An As substitutional on Te in CdGa2Se2Te2 in C2 (1 out of 10) was studied in HSE06, where its a-axis lattice constant equals 8.348 angstrom, its unit-cell parameter b equals 11.31 angstrom, its c-axis lattice parameter equals 5.974 angstrom, its mean dopant–neighbour distance over the 3 closest atoms equals 2.513 angstrom and its volume change per atom equals -0.518 %.
Within PBEsol, an As substitutional on Ge (4-fold site) in Ca2CuZn4Ge3 in C222 (1 out of 9) is found to have an a-axis lattice constant of 5.790 angstrom, a unit-cell parameter b of 5.754 angstrom, a c-axis lattice parameter of 10.75 angstrom, a mean dopant–neighbour distance over the 4 closest atoms of 2.503 angstrom and a volume change per atom of 0.342 %.
Within r²SCAN, LaMo23Ir8 in I-4m2 is found to have an a-axis lattice constant of 10.03 angstrom and a c-axis lattice parameter of 10.01 angstrom.
Within r²SCAN, a Cd substitutional on In (site 2 of 2) in Ti2In5 in P4/mbm (1 out of 20) is found to have an a-axis lattice constant of 10.04 angstrom, a c-axis lattice parameter of 2.983 angstrom, a mean dopant–neighbour distance over the 10 closest atoms of 3.049 angstrom and a volume change per atom of -0.094 %.
Within r²SCAN, a Bi substitutional on Se (next to 1 Mg and 3 Zn) in Mg3Cd2ZnSe6 in P3m1 (1 out of 24) is found to have an a-axis lattice constant of 4.230 angstrom, a c-axis lattice parameter of 20.84 angstrom, a mean dopant–neighbour distance over the 4 closest atoms of 2.754 angstrom and a volume change per atom of 1.351 %.
A Zr substitutional on Ti (8-fold site) in Ti4WRu3 in P4/mmm (1 out of 16) was studied in r²SCAN, where its a-axis lattice constant equals 3.089 angstrom, its c-axis lattice parameter equals 12.55 angstrom, its mean dopant–neighbour distance over the 8 closest atoms equals 2.712 angstrom and its volume change per atom equals 1.260 %.
An In substitutional on Sn (site 2 of 3) in Sn3Ge11 in R3m (1 out of 9) was studied in r²SCAN, where its a-axis lattice constant equals 4.146 angstrom, its c-axis lattice parameter equals 71.63 angstrom, its mean dopant–neighbour distance over the 4 closest atoms equals 2.589 angstrom and its volume change per atom equals -0.143 %.
A P substitutional on O in NaBi3O4Br2 in Amm2 (1 out of 12) was studied in r²SCAN, where its a-axis lattice constant equals 5.456 angstrom, its unit-cell parameter b equals 5.836 angstrom, its c-axis lattice parameter equals 13.01 angstrom, its mean dopant–neighbour distance over the 4 closest atoms equals 2.444 angstrom and its volume change per atom equals 5.135 %.
MoIr6Rh in P-6m2 was studied in r²SCAN, where its a-axis lattice constant equals 5.486 angstrom and its c-axis lattice parameter equals 4.379 angstrom.
Within r²SCAN, a Ga substitutional on Sn in Cd2SnSiO6 in R3 (1 out of 4) is found to have an a-axis lattice constant of 5.184 angstrom, a c-axis lattice parameter of 14.77 angstrom, a mean dopant–neighbour distance over the 6 closest atoms of 1.997 angstrom and a volume change per atom of -1.340 %.
Sr2Zn4Ga3Ge in C222 was studied in r²SCAN, where its a-axis lattice constant equals 6.139 angstrom, its unit-cell parameter b equals 6.141 angstrom and its c-axis lattice parameter equals 10.75 angstrom.
Within r²SCAN, Y3VO6 in R-3 is found to have an a-axis lattice constant of 9.382 angstrom and a c-axis lattice parameter of 10.68 angstrom.